Calculated properties

Compound, System, Method, Remark, "Log10 of the rate constant in cm³ molecule⁻¹ s⁻¹ (100 °C, high-pressure limit)", "Log10 of the rate constant in cm³ molecule⁻¹ s⁻¹ (200 °C, high-pressure limit)", "Log10 of the rate constant in cm³ molecule⁻¹ s⁻¹ (300 °C, high-pressure limit)", "Log10 of the rate constant in cm³ molecule⁻¹ s⁻¹ (400 °C, high-pressure limit)"
the gas-phase insertion SiH(CH3)3 + SiHCl → CH3Si(CH3)2SiH2Cl, -, transition-state theory with Eckart tunneling on r²SCAN-D4//ωB97X-D3(BJ), "the same calculation in ωB97M-V missed its lab check on rates; overstated, as the saddle lies below the reactants; may be far slower at low pressure", -9.5, -10.1, -10.7, -11.2
the gas-phase silylation TaCl5 + SiHCl3 → Ta(SiCl3)Cl4 + HCl, -, transition-state theory with Eckart tunneling on ωB97M-V//ωB97X-D3(BJ), not checked against measurements, -36.9, -32.3, -29.2, -27.1
gas-phase ligand exchange Pt(CH3)3Cp + BH3 → PtH(CH3)2Cp + BH2CH3, -, transition-state theory with Eckart tunneling on r²SCAN-D4//ωB97X-D3(BJ), not checked against measurements, -21.0, -19.6, -18.6, -17.9
the gas-phase ligand exchange WCl6 + SiH2Cl2 → WHCl5 + SiHCl3, -, transition-state theory with Eckart tunneling on CCSD(T)//ωB97X-D3(BJ), "not checked against measurements; its basis overbinds saddles with such heavy atoms, so the barrier is probably too low", -27.7, -24.9, -23.1, -21.8
gas-phase reaction HfI4 + cyclo[OSiH2OSiH2OSiH2] → Hf(OSiH2OSiH2OSiH2I)I3, second reactant: a molecular model of a siloxane ring of three Si; surface modeled: silica, transition-state theory with Eckart tunneling on PBE0-D3(BJ)//ωB97X-D3(BJ), not checked against measurements, -22.3, -20.7, -19.6, -18.8
reaction SiHCl₃(g) + Si₂Cl₆(g) → SiHCl₂SiCl₃(g) + SiCl₄(g), -, transition-state theory with Eckart tunneling on ωB97M-V//ωB97X-D3(BJ), not checked against measurements, -55.9, -47.3, -41.7, -37.7
addition channel of the gas-phase MoO₂Br₂ + H₂ reaction leading to MoH(O)(OH)Br₂, -, transition-state theory with Eckart tunneling on PBE0-D3(BJ)//ωB97X-D3(BJ), not checked against measurements; may be far slower at low pressure, -33.6, -29.3, -26.3, -24.2
the gas-phase abstraction HfCl4 + CH3 → HfCl3 + CH3Cl, -, transition-state theory with Eckart tunneling on PBE0-D3(BJ)//ωB97X-D3(BJ), not checked against measurements; strong spin-orbit coupling is left out, -28.7, -24.5, -22.1, -20.5